Calculated properties

We ran DFT-r2SCAN on the Hf-W-Mn compound HfWMn$_2$ [P4/mmm, tetragonal] and found that its field gradient Vzz (Mn) is 0.46 ×10²¹ V/m², its field gradient's asymmetry (Mn) is 0.00, its quadrupole coupling size (Mn) is 3.70 MHz and its highest NQR line (Mn) is 1.11 MHz.
When CsIn3O5 [Pnma] is calculated with r2SCAN shifted to the HSE06 gap, the refractive index at 589 nm (along a) is 1.97, the refractive index at 589 nm (along b) is 2.02 and the refractive index at 589 nm (along c) is 2.00.